We ran rSCAN on a nanosheet of MoSSe (isotropic in-plane strain of +2%) and found that its E(ε) − E(0) is 11.29 meV atom⁻¹ and its average in-plane stress (tensile positive) is 2.935 N/m.